DFT results

Ba3CeNiO6 [R-3c] by r²SCAN → volumetric mass density 6.56 g cm⁻³, energy relative to competing phases 17 meV per atom, cohesive energy per atom 5.69 eV per atom
tetragonal Al2 Mo1 Re1 [P4mm] by PBE → volumetric mass density 9.38 g cm⁻³, energy relative to competing phases -3 meV per atom, cohesive energy per atom 5.55 eV per atom, density of states at the Fermi level 0.26 per eV per atom
monoclinic S12 Sn2 Ti5 [C2/m] by r2SCAN+rVV10 → volumetric mass density 3.47 g cm⁻³, energy relative to competing phases 32 meV per atom, cohesive energy per atom 4.88 eV per atom
orthorhombic ordered PSe0.5S0.5 [Ama2] by r2SCAN+D4 → volumetric mass density 2.17 g cm⁻³, energy relative to competing phases 48 meV per atom
tetragonal Bi1 Mg3 Pd2 [P4/mmm] by r²SCAN → volumetric mass density 7.07 g cm⁻³, energy relative to competing phases 74 meV per atom, cohesive energy per atom 3.10 eV per atom, density of states at the Fermi level 0.37 per eV per atom
tetragonal Mo3 N4 Ta3 [P4mm] by r²SCAN → volumetric mass density 12.72 g cm⁻³, energy relative to competing phases 62 meV per atom, cohesive energy per atom 6.85 eV per atom, density of states at the Fermi level 0.30 per eV per atom
Cs2KYF6 [P21/c] by r²SCAN → volumetric mass density 4.02 g cm⁻³, cohesive energy per atom 4.76 eV per atom
NaNiF3 [R3c] by r2SCAN+U → volumetric mass density 3.97 g cm⁻³